Computed values

| formula | space group | system | theory | result |
|---|---|---|---|---|
| Y$_6$WO$_{12}$ | No. 148 | under uniaxial strain of +2% in the [0001] direction, other dimensions fixed | hybrid DFT (HSE06) | avg. NN distance r$_{NN}$ 2.095 Å; shortest Y–neighbor distance in the first coordination shell 2.187 Å; longest Y bond length in the first coordination shell 2.707 Å |
| Sn$_2$GePb | No. 122 | under uniaxial strain of +1.5% in the [001] direction, other dimensions fixed | DFT (r2SCAN) | avg. NN distance r$_{NN}$ 2.747 Å; shortest Pb–neighbor distance in the first coordination shell 2.922 Å; longest Pb bond length in the first coordination shell 2.922 Å |
| Ti$_2$Pd$_3$NiGe$_3$ | No. 38 | -2.25% biaxial strain parallel to (001), zero out-of-plane strain | DFT (r2SCAN) | avg. NN distance r$_{NN}$ 2.503 Å; shortest Ni–neighbor distance in the first coordination shell 2.476 Å; longest Ni bond length in the first coordination shell 2.487 Å |
| zircon-type GdVO$_4$ | - | under uniaxial strain of +1.5% in the [110] direction, other dimensions fixed | DFT-PBEsol | avg. NN distance r$_{NN}$ 1.820 Å; shortest O–neighbor distance in the first coordination shell 1.714 Å; longest O bond length in the first coordination shell 1.714 Å |
| SmScP$_2$ | No. 166 | at the lattice parameters of LaScP$_2$ | DFT-PBEsol | avg. NN distance r$_{NN}$ 2.771 Å; average distance from the Sm site to its 6 nearest neighbors 2.892 Å |
| kesterite-type ZnCu₂SiS₄ | - | using the Cu₂ZnGeS₄ cell parameters | hybrid DFT (HSE06) | avg. NN distance r$_{NN}$ 2.234 Å; average distance from the Si site to its 4 nearest neighbors 2.157 Å |
| BaScTi$_2$O$_6$ | No. 123 | at the lattice parameters of BaLaTi$_2$O$_6$ | DFT (r2SCAN) | avg. NN distance r$_{NN}$ 2.112 Å; average distance from the Sc site to its 12 nearest neighbors 2.702 Å |
| Ag$_2$MnSeO$_6$ | No. 146 | collinear up-up-down state | DFT-PBEsol | avg. NN distance r$_{NN}$ 1.940 Å |